Calculated properties

We ran DFT (r2SCAN) on Ba3MgTe4 [Pnma] and found that its calculated band gap is 2.23 eV.